Simulation summary

Crystal  Symmetry  Case  Functional  Remark  Result  experiment
ZrNbCN  P3m1  -  PET-MAD-S 1.6 (machine-learned potential)  -  shear modulus (Hill average) 163.0 GPa; Young's modulus (Hill average) 405.3 GPa; elastic constant C11 488.4 GPa; elastic constant C12 147.7 GPa; elastic constant C13 133.0 GPa; elastic constant C33 565.9 GPa  -
rock-salt scandium(III) nitride  Fm-3m  -  GGA-PBEsol  -  shear modulus (Hill average) 165.5 GPa; Young's modulus (Hill average) 394.4 GPa; elastic constant C11 426.3 GPa; elastic constant C12 106.3 GPa; elastic constant C44 169.3 GPa; highest zone-centre vibration of the computed cell 534.6 cm⁻¹  -
B2 ScRh  Pm-3m  -  PET-OMAD-S (machine-learned potential)  -  shear modulus (Hill average) 50.32 GPa; Young's modulus (Hill average) 134.7 GPa; elastic constant C11 193.7 GPa; elastic constant C12 112.2 GPa; elastic constant C44 57.92 GPa; Poisson's ratio (Hill average) 0.339  -
Si3GeO8  Immm  -  GGA-PBEsol  -  shear modulus (Hill average) 185.7 GPa; Young's modulus (Hill average) 455.2 GPa; highest zone-centre vibration of the computed cell 904.4 cm⁻¹; energy of mixing from GeO2 and SiO2 in the P42/mnm structure 18.64 meV/atom; Poisson's ratio (Hill average) 0.226; longitudinal speed of sound in a polycrystal 10.47 km/s  -
Na3As-type trirubidium antimonide  -  -  GGA-PBEsol  -  shear modulus (Hill average) 5.31 GPa; Young's modulus (Hill average) 13.74 GPa; elastic constant C11 20.18 GPa; elastic constant C12 10.41 GPa; elastic constant C13 3.62 GPa; elastic constant C33 24.71 GPa  -
Nb2W2C3  I4/mmm  -  SevenNet-0 (machine-learned potential)  -  shear modulus (Hill average) 76.78 GPa; Young's modulus (Hill average) 213.4 GPa; elastic constant C11 556.1 GPa; elastic constant C12 237.6 GPa; elastic constant C13 221.9 GPa; elastic constant C33 443.4 GPa  -
delafossite CuAlO2  R-3m  at 4 GPa  GGA-PBEsol  -  shear modulus (Hill average) 83.75 GPa; Young's modulus (Hill average) 220.3 GPa; elastic constant C11 325.3 GPa; elastic constant C12 86.80 GPa; elastic constant C13 105.9 GPa  -
TiAlN2  P4/mmm  -  PET-OMAD-S (machine-learned potential)  -  shear modulus (Hill average) 179.8 GPa; Young's modulus (Hill average) 426.6 GPa; elastic constant C11 537.7 GPa; elastic constant C12 51.44 GPa; elastic constant C13 118.9 GPa; elastic constant C33 391.0 GPa  Ti0.5Al0.5N (alloy): Young's modulus = 450 GPa (film, approximate, sputtered coating, residual stress -1.5 GPa)
LaLuV2O8  I-4m2  -  LDA  -  shear modulus (Hill average) 45.64 GPa; Young's modulus (Hill average) 123.6 GPa; highest zone-centre vibration of the computed cell 904.5 cm⁻¹; energy of mixing from LuVO4 and LaVO4 in the I41/amd structure 29.97 meV/atom; Poisson's ratio (Hill average) 0.354; longitudinal speed of sound in a polycrystal 5.975 km/s  -
RbKMg2F6  Fm-3m  -  GGA-PBEsol  -  shear modulus (Hill average) 47.26 GPa; Young's modulus (Hill average) 116.9 GPa; highest zone-centre vibration of the computed cell 476.5 cm⁻¹; energy of mixing from KMgF3 and RbMgF3 in the Pm-3m structure 1.948 meV/atom; Poisson's ratio (Hill average) 0.237; longitudinal speed of sound in a polycrystal 6.113 km/s  -
GaAlN2  R3m  +1% uniaxial deformation along [1-100]  GGA-PBEsol  -  shear modulus (Hill average) 110.9 GPa; Young's modulus (Hill average) 278.8 GPa; energy relative to the unstrained cell 0.944 meV/atom; uniaxial stress, positive in tension 2.972 GPa; Poisson's ratio (Hill average) 0.257  -
BeZnS2  P3m1  -  PET-OMAD-S (machine-learned potential)  -  shear modulus (Hill average) 45.72 GPa; Young's modulus (Hill average) 116.2 GPa; elastic constant C11 143.7 GPa; elastic constant C12 57.72 GPa; elastic constant C13 42.93 GPa; elastic constant C33 188.4 GPa  -
MgZnS2  P-4m2  -  LDA  -  shear modulus (Hill average) 25.48 GPa; Young's modulus (Hill average) 68.47 GPa; energy of mixing from ZnS and MgS in the F-43m structure 17.14 meV/atom; Poisson's ratio (Hill average) 0.344; longitudinal speed of sound in a polycrystal 5.807 km/s; transverse speed of sound in a polycrystal 2.834 km/s  -
MoSiC2  P63mc  -  PET-OMAD-S (machine-learned potential)  -  shear modulus (Hill average) 75.69 GPa; Young's modulus (Hill average) 202.9 GPa; elastic constant C11 318.2 GPa; elastic constant C12 139.3 GPa; elastic constant C13 142.7 GPa; elastic constant C33 436.3 GPa  -
NaInO2  R-3m  -1.5% uniaxial strain along [0001]  GGA-PBEsol  -  shear modulus (Hill average) 61.39 GPa; Young's modulus (Hill average) 153.9 GPa; elastic constant C11 227.4 GPa; elastic constant C12 77.96 GPa; elastic constant C13 51.34 GPa  -
AlBNAs  R3m  -1% uniaxial deformation along [0001]  GGA-PBEsol  -  shear modulus (Hill average) 104.5 GPa; Young's modulus (Hill average) 256.6 GPa; elastic constant C11 340.6 GPa; elastic constant C12 73.36 GPa; elastic constant C13 56.20 GPa  -
rock-salt barium monosulfide  Fm-3m  -  GGA-PBE  -  shear modulus (Hill average) 24.50 GPa; Young's modulus (Hill average) 61.51 GPa; elastic constant C11 90.52 GPa; elastic constant C12 17.63 GPa; elastic constant C44 18.68 GPa  -
NbRuAl2  I-4m2  -  PET-OMat-S (machine-learned potential)  -  shear modulus (Hill average) 45.03 GPa; Young's modulus (Hill average) 124.3 GPa; elastic constant C11 206.9 GPa; elastic constant C12 179.2 GPa; elastic constant C13 145.1 GPa; elastic constant C33 214.4 GPa  -
Al4AsBi3  P-4m2  -  GGA-PBEsol  -  shear modulus (Hill average) 24.41 GPa; Young's modulus (Hill average) 62.64 GPa; elastic constant C11 84.49 GPa; elastic constant C12 24.07 GPa; elastic constant C13 36.48 GPa; elastic constant C33 69.83 GPa  -
BAl2As2Sb  I-4m2  -  PET-OMAD-S+D3(BJ) (machine-learned potential)  -  shear modulus (Hill average) 37.03 GPa; Young's modulus (Hill average) 95.76 GPa; elastic constant C11 111.3 GPa; elastic constant C12 51.59 GPa; elastic constant C13 58.67 GPa; elastic constant C33 139.9 GPa  -
rock-salt RbCl  Fm-3m  at 1 GPa  GGA-PBE  -  shear modulus (Hill average) 8.52 GPa; Young's modulus (Hill average) 22.26 GPa; elastic constant C11 44.06 GPa; elastic constant C12 6.68 GPa; elastic constant C44 4.72 GPa  RbCl (Fm-3m) at ambient pressure: Young's modulus = 19 GPa (polycrystal, 298 K); RbCl (cubic, Fm-3m) at ambient pressure: C11 = 36.1 GPa (298 K), C44 = 4.7 GPa (298 K); RbCl (rock salt, Fm-3m) at ambient pressure: shear modulus = 7.75 GPa (298 K, Hill average of single-crystal elastic constants, ultrasonic pulse), C12 = 6.2 GPa (single crystal)
Mo2AsP  P-6m2  -  PET-MAD-S 1.6 (machine-learned potential)  -  shear modulus (Hill average) 133.4 GPa; Young's modulus (Hill average) 321.6 GPa; elastic constant C11 313.0 GPa; elastic constant C12 73.76 GPa; elastic constant C13 112.4 GPa; elastic constant C33 448.9 GPa  -
Zr3CN  R3m  -  PET-OMat-S (machine-learned potential)  doubtful: the cell is unstable against strain in DFT  shear modulus (Hill average) 88.28 GPa; Young's modulus (Hill average) 224.2 GPa; elastic constant C11 327.0 GPa; elastic constant C12 86.88 GPa; elastic constant C13 80.91 GPa; elastic constant C33 308.5 GPa  -
HfZr2C3  I4/mmm  -  PET-OMAD-S (machine-learned potential)  -  shear modulus (Hill average) 145.8 GPa; Young's modulus (Hill average) 360.4 GPa; elastic constant C11 416.6 GPa; elastic constant C12 175.6 GPa; elastic constant C13 90.49 GPa; elastic constant C33 498.3 GPa  -